DFT results

formula  space group  case  expt.  theory  remark  result
MgSe2O6F2  P-3  -  -  r²SCAN+rVV10  -  computed monolayer bandgap E_g 4.81 eV; computed smallest direct gap of the isolated layer 5.00 eV
ZnZrNb2O8  P2  O vacancy, site 2e at 0.28 0.8 0.81  -  r²SCAN with HSE06 band edges  further charges may be stable  unpaired-spin count for q = +2 0.00; unpaired-spin count for q = +1 1; unpaired-spin count for q = 0 0.00
SrY2S4  Pnma, no. 62  Zr on the Y site (ZrY), site 4c at 0.08 0.25 0.9  -  r²SCAN with HSE06 band edges  further charges may be stable  unpaired-spin count for q = +1 0.00; unpaired-spin count for q = 0 1
Ca2NiSn6(011)  Amm2, no. 38  terminated by half a layer of Sn over Sn and Ca  -  r2SCAN meta-GGA  -  WF 4.02 eV
alpha-Si3N4  P31c, no. 159  vacancy on the N sublattice (VN), site 2a at 0 0 0.29, in the growth that favours it most  -  r²SCAN with HSE06 band edges  -  defect formation energy with E_F halfway between the VBM and CBM 3.46 eV
Mg3ZnO4  Cm  F on O's site, site 2a at 0.3 0 0.3, in the growth that favours it most  -  r²SCAN with HSE06 band edges  -  charge-state +1 formation energy (E_F at the VB maximum) -2.32 eV; charge-state 0 formation energy (E_F at the VB maximum) 1.89 eV
Sc7Pd2Se2(010)  Imm2, no. 44  terminated by half a layer of ScSe2 over Sc  -  r2SCAN meta-GGA  -  change in distance of the outermost Sc atoms from the slab midplane on relaxation -0.29 angstrom
HoBi2O4Br(102)  P4/mmm, no. 123  terminated by O over O and Bi, from the bulk band edges  -  r2SCAN meta-GGA  4f levels left out  CBM depth below vacuum 4.12 eV
IrCuAl2  Cmme  (010) surface, ending in CuAl over IrAl  -  r2SCAN meta-GGA  -  WF 4.56 eV
Cu2HfTe3  C2/m, no. 12  Mg on the Cu site (MgCu), site 4i at 0.05 0 0.15  -  r²SCAN with HSE06 band edges  -  transition level ε(0/1+) measured from the VBM 0.49 eV; transition level ε(0/1+) measured down from the CBM 0.06 eV
ordered Ga0.75Al0.25N  Cm, no. 8  vacancy on the Al sublattice (VAl)  -  r²SCAN with HSE06 band edges  -  ZPL energy for electron capture by the 0 charge state 2.05 eV; reorganisation energy λ for electron capture by a centre of charge 0 0.35 eV; ⟨ħω⟩ (e⁻ capture, initial q = 0) 62 meV; lower bound on the Huang–Rhys factor S for electron capture in charge state 0 5.6; classical ΔE_b for nonradiative electron capture at charge 0 2.09 eV; emission peak energy for radiative electron capture in charge state 0 1.71 eV
Rb3VO(CO3)(O2)2(010)  Cm, no. 8  terminated by Rb over O  -  r2SCAN meta-GGA  -  isotropic surface stress f (tensile positive) 0.3 N/m
InGa2Sb3  Cc  C on Sb's site, site 4a at 0.37 0.41 0.11, in the growth that favours it most  -  r²SCAN+rVV10 with HSE06 band edges  -  defect formation energy with E_F halfway between the VBM and CBM 2.10 eV
Zn3(HPO4)(SeO3)2·H2O(21-1)  P-1, no. 2  terminated by O over HO8Se, from the bulk band edges  -  r2SCAN meta-GGA  -  valence band maximum below the vacuum level 7.52 eV
ordered TiGe0.25Si0.75(001)  P21/m, no. 11  terminated by half a layer of Ge over Ti  -  r2SCAN meta-GGA  -  WF 4.38 eV
NbMoO4(111)  Cmmm, no. 65  terminated by 2 O over NbMo  -  r²SCAN+U  -  E_surf 1.32 J/m2
SrAu2O4  I41/a, no. 88  vacancy on the Sr sublattice (VSr), in equilibrium with the phases into which the crystal would decompose  -  r²SCAN with HSE06 band edges  further charges may be stable  charge-state -2 formation energy (E_F at the VB maximum) 7.82 eV
monoclinic HfO2  P21/c  La on Hf's site next to Lu on Hf's site  -  HSE06 hybrid DFT  -  E_b for Fermi level in the middle of the gap (positive if bound) -0.15 eV; E_b for Fermi level at the conduction band minimum (positive if bound) -0.15 eV
HfFeGa5(001)  P4/mmm, no. 123  terminated by 2 Ga over Fe  -  r2SCAN meta-GGA  -  WF 4.28 eV
Ba3As14  P21/c, no. 14  Se on the As site (SeAs), site 4e at 0.39 0.56 0.82, in the growth that favours it most  -  r²SCAN+rVV10 with HSE06 band edges  -  defect formation energy with E_F halfway between the VBM and CBM 1.49 eV
CsCl-type TmZn(111)  -  terminated by half a layer of Zn over Tm  -  r2SCAN meta-GGA  -  E_surf 1.42 J/m2
LaNiSb(10-10)  P63/mmc, no. 194  terminated by NiSb over 2 La  -  r2SCAN meta-GGA  -  isotropic surface stress f (tensile positive) -0.5 N/m
4H-SiC  P63mc, no. 186  N–Cl defect pair (NC–ClC)  -  r2SCAN meta-GGA  Cl_C–N_C(+4) may not be converged  E_b for Cl(C)^••• + N(C)^• ⇌ (Cl(C)–N(C))^•••• (positive if bound) -1.23 eV
CuCrO2(10-11)  P63/mmc, no. 194  terminated by half a layer of Cr over O  -  r²SCAN+U  -  sphere-integrated magnetic moment of the topmost chromium atoms 2.21 μ_B
ordered SiSe0.5S1.5  Cm, no. 8  interstitial H (H(i)), in the growth that favours it most  -  r²SCAN+rVV10 with HSE06 band edges  -  defect formation energy with E_F halfway between the VBM and CBM 2.00 eV
WZ InP  -  Mg on the In site (MgIn)  InP (F-43m): defect level above the valence band = 41 meV (for Mg, shallow acceptor), defect level above the valence band = 41 meV (for Mg, shallow acceptor, cation site)  HSE06 hybrid DFT  -  transition level ε(1-/0) measured from the VBM 0.06 eV; transition level ε(1-/0) measured down from the CBM 1.42 eV
TaMnGe(10-10)  P-62m, no. 189  terminated by Mn over Ge and, on the other side, terminated by TaMnGe over Mn  -  r2SCAN meta-GGA  -  surface energy averaged over both terminations 2.08 J/m2; mean tensile surface stress averaged over in-plane directions 2.6 N/m
ordered Hf0.5Zr0.5O2  Pc, no. 7  La–Al defect pair (LaHf–AlHf), an ordered alloy  -  HSE06 hybrid DFT  the host may rearrange around Al_Hf–La_Hf(+2); the host may rearrange around Al_Hf(+1); the host may rearrange around La_Hf(+1)  E_b for Al(Hf)^• + La(Hf)^• ⇌ (Al(Hf)–La(Hf))^•• (positive if bound) 1.35 eV
Hf7TiO16  P1  Ti vacancy  -  HSE06 hybrid DFT  -  transition level ε(1-/0) measured from the VBM 1.80 eV; transition level ε(1-/0) measured down from the CBM 2.95 eV
Li2Cu2TeO6(110)  C2/m, no. 12  terminated by O over Cu  -  r2SCAN meta-GGA  -  depth of empty surface states below the conduction band minimum 0.40 eV; isotropic surface stress f (tensile positive) -0.3 N/m
ZnGaAsS  R3m  Co on Zn's site  -  r²SCAN with HSE06 band edges  further charges may be stable  transition level ε(1-/0) measured from the VBM 1.18 eV; transition level ε(1-/0) measured down from the CBM 0.73 eV
argutite (GeO2)  -  N–As defect pair (NO–AsGe)  -  r2SCAN meta-GGA  -  lowest calculated energy vs. the NN pair (charge 0, separation 3.35 Å) 0.59 eV; lowest calculated energy vs. the NN pair (charge 0, separation 3.45 Å) 0.54 eV; lowest calculated energy vs. the NN pair (charge 0, separation 3.93 Å) 0.62 eV; lowest calculated energy vs. the NN pair (charge 0, separation 4.33 Å) 0.50 eV; lowest calculated energy vs. the NN pair (charge 0, separation 4.41 Å) 0.57 eV